## 2H-MoTe2:As (P63/mmc, [As] = 5.4×10²⁰ cm⁻³, 2.08% of Te sites), layered bulk crystal, periodic neutral dopants, pristine r2SCAN+rVV10 cell, no SOC
TASK on r2SCAN+rVV10 geometries results
remark: not checked against measurements
retained spectral weight (unfolded band, Fermi surface): 55 %
As contribution to the band at the Fermi level: 7.7 %
band weight on replaced host atom (undoped, at FS): 0.6 %

## amorphous In-Ga-Zn-O (In:Ga:Zn = 5:1:3), O atom (of a hydroxyl; neighbours Zn at 2.07 Å (which has 4 O), In at 2.19 Å (6 O), In at 2.29 Å (6 O); H at 0.987 Å; 0.99 Å from the defect) at interstitial H (charge -1; as a hydroxyl; nearest metals Zn at 2.4 Å, Zn at 2.4 Å, In at 2.7 Å, In at 2.7 Å and Ga at 2.7 Å)
r²SCAN results
remark: such values missed their lab check; a learned potential made the glass; it may ionize in a larger cell; metals trap two of the electrons, and in HSE06 such forms are almost never as stable as charge +1
electric quadrupole coupling constant C_Q of the O-17 nucleus: -4.74 MHz
asymmetry parameter of the nuclear quadrupole interaction: 0.56

## zinc monoxide, Si at the Zn position adjacent to a missing Zn atom (Si_Zn–v_Zn), charge +1, spin 1/2, about C1 symmetry, nucleus: Zn with 4 O at 1.94 to 2.00 Å, 2.0 Å from the atom with the most spin, the higher in isotropic coupling's size of 2 such
HSE results
quadrupole coupling constant of ⁶⁷Zn: 16.7 MHz
nuclear quadrupole coupling asymmetry η: 0.36
atomic spin population (Voronoi partitioning): 0.006 electrons
spin-up minus spin-down s occupation in the atom's PAW sphere: -0.005 electrons
local p-channel spin population (PAW-sphere projection): -0.006 electrons
atomic d spin population ρ_d (PAW sphere): 0.016 electrons

## Si-Ge bond breaking by H2O in the water-solvated SiH2(OH)-GeH3 cluster model of SiGe, extra explicit H2O: 3, medium: pure water, mechanism: associative
DLPNO-CCSD(T)/CBS//B3LYP-D4 plus ωB97M-V/SMD solvation results
remark: this method missed its lab check
ΔG of the reactant complex vs. separated reactants (25 °C): 18.2 kJ mol⁻¹
free energy of intermediate 1 (adduct) at 25 °C with respect to the separated reactants: 100.9 kJ mol⁻¹
Gibbs free energy of the second intermediate (bond cleaved, new group on the central atom) relative to the separated reactants at 25 °C: 63.9 kJ mol⁻¹
Gibbs free energy change at 25 °C from the separated reactants to the third transition state (2 H transfers): 73.6 kJ mol⁻¹
Gibbs free energy of the product complex relative to the separated reactants at 25 °C: -72.3 kJ mol⁻¹

## germanium [Fd-3m, no. 227], ordered Si-for-Ge substitution (1 per 2 Ge sites), charge-neutral GeSi cell with F-43m symmetry
GGA-PBEsol results
lattice constant a_avg expressed for the parent unit cell: 5.541 Å

## O interstitial in low-density amorphous InGaZnO4 (5.24 g/cm³), at a site where it rests at charge 0 as a peroxide ion, with O bonded to Zn at 1.96 Å, Zn at 2.10 Å, In at 2.23 Å, and O bonded to Zn at 2.01 Å, In at 2.32 Å
HSE results
remark: a learned potential made the glass; not checked against measurements, and a related check on crystals missed; the RPA puts such levels lower in energy; one site in one model
transition level (0/2-) below E_c: 0.96 eV

## C on O's site near the interface of amorphous SiO2 on amorphous InGaZnO4 (model 2), 4.0 Å into the amorphous InGaZnO4 from interface 1
TASK results
remark: one site in one model; a metastable level in HSE06; includes a wider rearrangement of the stack; an unsure charge correction; the same calculation in HSE06 missed its lab check
thermodynamic charge-state transition energy (+3/+2) measured from the valence band top of amorphous InGaZnO4: 1.11 eV

## tBuOH adsorbed on Si0.5Ge0.5(100)-(2×1), with one H on each dimer atom, molecular adsorption, coverage 0.82 nm⁻²
r2SCAN+rVV10 results
remark: one random arrangement of the alloy; at best metastable, as a reacted form is lower in r2SCAN+rVV10
adsorption-induced deformation energy of the surface: 0.01 eV
deformation energy of the adsorbate: 0.00 eV
interaction energy of the strained adsorbate and surface in the distortion/interaction analysis: -0.36 eV
E_ads,nl (nonlocal dispersion part of the adsorption energy): -0.24 eV

## short-circuited SrRuO3/PbZr0.5Ti0.5O3/SrRuO3 (001) capacitor with a tetragonal P4mm film and RuO2-terminated electrodes, 17 cation planes thick, ending in PbO, ordered alloy, cubic perovskite SrRuO3 strained to fit the film, abrupt single-domain model, planes counted from the interface that the polarization points away from
r2SCAN+rVV10 results
remark: not checked against measurements
average cation charge from Bader analysis in cation layer 1: 1.44 e
average cation charge from Bader analysis in cation layer 2: 2.46 e
average cation charge from Bader analysis in cation layer 3: 1.40 e
average cation charge from Bader analysis in cation layer 4: 2.46 e
average cation charge from Bader analysis in cation layer 5: 1.40 e
average cation charge from Bader analysis in cation layer 6: 2.46 e

## gas-phase ion-pair formation e⁻ + MoCp(OH) → MoCp⁺ + OH⁻ + e⁻
CCSD(T)//ωB97X-D3(BJ) results
remark: not checked against measurements; some of this molecule's thresholds have a large triples correction
thermodynamic threshold energy at 0 K: 9.47 eV

## AlN(0001) with OH and H2O coadsorbed in a 3:1 ratio and occupying all top-layer Al sites, band of the bend of OH bonded to Al (mixed with the torsion of OH2 bonded to Al; the higher in wavenumber of 2 such; 5 modes per cell), cell area 1.0 nm²
r2SCAN+rVV10 results
remark: the slab has an unscreened polarization field; noisy force constants
fraction of the band's vibrational character from the assigned motion: 67 %

## untwisted (0°) GaS bilayer with AbbA BccB interlayer registry, site letters run upward, anions uppercase, doped between two symmetric gate electrodes, Fermi statistics at 300 K, nuclei fixed, step = V_above − V_below with each vacuum potential extrapolated to mid-height between the outermost atoms
rev-vdW-DF2 with spin-orbit coupling results
remark: the same calculation in r2SCAN+rVV10 missed its lab check
step in electrostatic potential with 3×10¹³ excess electrons per cm²: 0.9 mV

## a-HfO2 with a surface OH coverage of 6.7 per nm², reaction OH* + benzotriazole → C6H4N3* + H2O, 1.19 nm² supercell
r2SCAN+rVV10 results
remark: not checked against measurements; one patch of a glass that a learned potential made
annealed-surface reaction energy, separated reactants to separated products: -0.14 eV

## water-solvated [Cu(C6H4N3)(H2O)] complex, linear, singlet, ligand bound by 1 ring N; ligand, in any protonation state: benzotriazole
ωB97M-V/SMD//B3LYP-D4 with no outer waters results
Cu-N(ring) bond order (Wiberg): 0.33
Cu–O(water) Wiberg bond order: 0.19

## antipolar Pbca phase of ZrO2 with Mg substituted on 3.12% of the cation sites and 1.56% of the O sites vacant for charge compensation, on a (001) polar-phase template at -2% epitaxial strain, in its own energetically favored orientation, one Zr31MgO63 quasirandom configuration
HSE06 on r2SCAN+rVV10 geometries results
remark: not checked against measurements
computed band gap (counting any defect levels): 5.25 eV

## aqueous cleavage of the Si-O bond of Si(CH3)3-OSi(OH)3 (a cluster model of a silylated oxide or low-k film) by water (helped by NH4⁺), direct mechanism with no adduct intermediate, 3 additional explicit waters, etchant concentration 1 mol/L
LC-ωPBE-D3(BJ)/SMD//B3LYP-D4 results
remark: this method missed its lab check; the change with temperature is unreliable
common logarithm of the transition-state theory (TST) rate per bond per second in 1 molar etchant at 80 °C: -8.1

## bare Mo(110) surface, reaction [C5H7O2]* + Ru(EtCp)2 → EtCp* + [C5H7O2]Ru(EtCp)* (Ru(EtCp)2 = bis(ethylcyclopentadienyl)ruthenium) at a full inhibitor layer of acetylacetone (enol) (bound by Hacac → C5H7O2* + ½ H2; 3.3 per nm²), less one molecule per cell,, 1.54 nm² supercell, gas pressure 10 Pa
transition-state theory on r2SCAN+rVV10 results
remark: not checked against measurements; from a constrained structure, not a true saddle; the reference layer relaxed to a lower form; with estimated vibrations
log10 of the prefactor of the reaction from the adsorbed state in s⁻¹ at 250 °C: 12.9
log10 of the rate constant from the adsorbed state in s⁻¹ at 250 °C: -33.4

## (Li, Ta)-codoped w-AlN with Li on 12.5% and Ta on 12.5% of cation sites, zero stress, one Al36Li6Ta6N48 special quasirandom structure (SQS)
r²SCAN results
remark: the same calculation in r2SCAN+rVV10 missed its lab check; the gap is narrow, which makes responses unsure
square of the thickness-mode electromechanical coupling factor k_t: 7.4 %

## an isolated pair of neutral Fe and Rh atoms, lowest electronic state found, relative to the separate atoms
scalar-relativistic CCSD(T) results
remark: not checked against measurements
interatomic potential energy U(r) at r = 0.3 Å: 7583.7 eV
interatomic potential energy U(r) at r = 0.35 Å: 5090.4 eV
interatomic potential energy U(r) at r = 0.4 Å: 3538.5 eV
interatomic potential energy U(r) at r = 0.45 Å: 2527.6 eV
interatomic potential energy U(r) at r = 0.5 Å: 1856.3 eV
interatomic potential energy U(r) at r = 0.6 Å: 1006.8 eV

## O in place of one N atom 4.8 Å below the N-terminated ε-TaN(10-11) surface
RPBE on rescaled rev-vdW-DF2 geometries results
remark: the same calculation in rev-vdW-DF2 missed its lab check on pure metals
substitution energy (O taken from gaseous H2O minus H2, N returned to gaseous NH3 minus 3/2 H2): 0.57 eV

## the aqueous conversion of [WO2(HPO4)(OH)2(H2O)]²⁻ (distorted octahedral, singlet, ligand bound by 1 phosphoryl O, protonated at phosphoryl O) to [WO2(PO4)(OH)(H2O)]²⁻ (octahedral, singlet, ligand bound by 2 phosphoryl O), balanced by liquid water; ligand, in any protonation state: phosphate
LC-ωPBE-D3(BJ)/SMD//B3LYP-D4 with no outer waters results
remark: not checked against measurements
standard ΔG at 25 °C: -4.0 kJ mol⁻¹

## the reaction Ti(CH3CH(CH3)O)N* → TiN* + CH3CH(CH3)O* on N/Ti-terminated TiN(100)
harmonic transition-state theory on RPBE//rev-vdW-DF2 results
lg(k_fwd/s⁻¹) at 200 °C: -4.5
lg(k_fwd/s⁻¹) at 300 °C: -1.5
lg(k_fwd/s⁻¹) at 400 °C: 0.6
log10(k_rev/s⁻¹) at 300 °C, per site at unit coverages: 7.2

## bare CoSi2(111), ending in a Si-Co-Si trilayer, C atom (bonded to H, 2 C and Pt; one of 3 alike) of intact adsorbed Pt(MeCp)Me3, coverage 0.91 per nm²
PBEsol ΔSCF on r2SCAN+rVV10 geometries results
remark: not checked against measurements
core-level C 1s binding-energy shift (relative to C bonded to H, 2 C and Pt in gaseous Pt(MeCp)Me3, 1.43, 1.43 and 2.33 Å from its heavy neighbours, after adding the adsorbate-free surface's work function): -0.21 eV

## InGaZnO4 (R3m) with Al on 11.1% of the Zn sites (1.4×10²¹ cm⁻³), crystal with Ga and Zn in separate layers, periodic array of neutral dopants, at the undoped r2SCAN lattice, no spin-orbit coupling
TASK on r2SCAN geometries results
remark: not checked against measurements
carrier group velocity at the Fermi surface divided by that of the pristine host band, corrected for the array's zone folding: 1
retained spectral weight (unfolded band, Fermi surface): 99 %
Al contribution to the band at the Fermi level: 0.4 %
band weight on replaced host atom (undoped, at FS): 0.8 %